{"compound": "CoP2Ru", "space_group": "P21/m", "method": "DFT (PBEsol)", "lowest optical-branch frequency at the BZ center (negative for an imaginary mode) [1/cm]": 127.4}
{"compound": "Cu3Si2Sr", "space_group": "P63/mmc", "method": "DFT (r2SCAN)", "density of states within about 0.4 eV of the Fermi energy [states/eV per atom]": 0.349}